Simulation summary

Calculations on the P-vacancy pair (P_Ge–V_Si) in zinc-blende SiGe (ordered compound, not a random alloy, M_tot(q = -1) = 2 μB, M_tot(q = -2) = 1 μB) with HISS (remark: the spin is unsure; such barriers missed their lab check, and real ones can be far lower) yield a Marcus barrier for electron capture in charge state -1 of 0.00 eV and a Marcus barrier height for hole trapping at the defect with charge -2 of 1.33 eV.
Calculations on the Mg-vacancy pair (Mg_Ga–V_Ga) in β-Ga₂O₃ (C2/m, #12) (first Ga site 4-coordinate by O, mean 1.84 Å, second Ga site 6-coordinate by O, mean 2.00 Å, spin-only moments 2 μB (charge -2) and 1 μB (charge -3), charge -3 in a higher-lying local minimum) with DD-r2SCAN (remark: the pair isn't bound at some charges; the host also self-traps holes; its two charges lie on unlike sites; such barriers missed their lab check, and real ones can be far lower) yield a Marcus barrier height for hole trapping at the defect with charge -3 of 0.82 eV.
With HISS, we obtain for the F-vacancy pair (F_O–V_O) in alpha-Al₂O₃ (R-3c, #167) (spin-polarized, total moment 0 μB at charge state +3 and 1 μB at charge state +2, not the lowest-energy structure but a metastable one at charge state +2) (remark: the pair isn't bound at some charges; such barriers missed their lab check, and real ones can be far lower) a Marcus barrier for electron capture in charge state +3 of 1.41 eV, an Eb,p (classical, CC diagram, q = +2 before capture) of 0.96 eV and a Marcus barrier height for hole trapping at the defect with charge +2 of 0.95 eV.
Calculations on interstitial C in monoclinic ZrO2 (P21/c) (net spin 0 μB at charge 0 and 1 μB at charge -1, in a metastable form at charge 0) with HSE06 hybrid DFT (remark: one charge is never the lowest (negative U); such barriers missed their lab check, and real ones can be far lower) yield a Marcus barrier for electron capture in charge state 0 of 0.00 eV.
Calculations on the Sc-vacancy pair (Sc_Al–V_Al) in wurtzite AlN (P6₃mc, #186) (total magnetization (μB): 2 for q = -1, 1 for q = -2) with r2SCAN meta-GGA (remark: such barriers missed their lab check, and real ones can be far lower) yield a Marcus barrier height for hole trapping at the defect with charge -2 of 0.83 eV.
With HISS, we obtain for the Sn-vacancy pair (Sn_Ga–V_Ga) in InGaZnO₄ (P2/m, #10) (cation-ordered structure, total magnetic moment 1 μB for q = +1 and 2 μB for q = 0, metastable configuration at q = +1) (remark: may be a broken-symmetry spin state; one charge is never the lowest (negative U); the spin is unsure; the carrier's state changes on the way, so the curve is extrapolated; such barriers missed their lab check, and real ones can be far lower) a Marcus barrier for electron capture in charge state +1 of 0.48 eV.
Calculations on a vacancy of Zn in ZnTe (F-43m) (net spin 0 μB at charge 0 and 1 μB at charge -1) with HISS (remark: the spin is unsure; one vibration describes it poorly; from an extrapolated curve; such barriers missed their lab check, and real ones can be far lower) yield a Marcus barrier for electron capture in charge state 0 of 0.16 eV, an Eb,p (classical, CC diagram, q = -1 before capture) of 0.25 eV and a Marcus barrier height for hole trapping at the defect with charge -1 of 0.13 eV.
With DD-r2SCAN, we obtain for the Fe-vacancy pair (Fe_Ga–V_Ga) in hexagonal GaN (total magnetization (μB): 5 for q = -1, 6 for q = -2) (remark: may be a broken-symmetry spin state; the spin is unsure; such barriers missed their lab check, and real ones can be far lower) a Marcus barrier height for hole trapping at the defect with charge -2 of 1.26 eV.
With HISS, we obtain for vanadium (V, which isn't a vacancy) on Ga's site in zinc-blende GaSb (F-43m) (net spin 2 μB at charge 0 and 3 μB at charge -1) (remark: such barriers missed their lab check, and real ones can be far lower) a Marcus barrier for electron capture in charge state 0 of 0.58 eV, an Eb,p (classical, CC diagram, q = -1 before capture) of 0.13 eV and a Marcus barrier height for hole trapping at the defect with charge -1 of 0.13 eV.
Calculations on substitutional Ag in diamond (C) (total magnetization (μB): 2 for q = -1, 1 for q = -2) with DD-r2SCAN (remark: the spin is unsure; such barriers missed their lab check, and real ones can be far lower) yield a Marcus barrier for electron capture in charge state -1 of 1.61 eV.
Calculations on Cu at the Y position in cubic Y₂O₃ (6-coordinate Y site, mean Y–O bond length 2.28 Å, spin-only moments 1 μB (charge +1) and 2 μB (charge 0), charge 0 in a higher-lying local minimum) with HISS (remark: the host also self-traps holes; such barriers missed their lab check, and real ones can be far lower) yield a Marcus barrier height for hole trapping at the defect with charge 0 of 0.00 eV.
With HISS, we obtain for the N-vacancy pair (N_O–V_O) in monoclinic HfO₂ (P2₁/c, #14) (first O site 3-coordinate by Hf, mean 2.08 Å, second O site 3-coordinate by Hf, mean 2.08 Å, spin-only moments 0 μB (charge +3) and 1 μB (charge +2), charge +3 in a higher-lying local minimum) (remark: a lower electronic state was found; one charge is never the lowest (negative U); the carrier changes its orbital on the way; one vibration describes it poorly; such barriers missed their lab check, and real ones can be far lower) a Marcus barrier for electron capture in charge state +3 of 0.20 eV.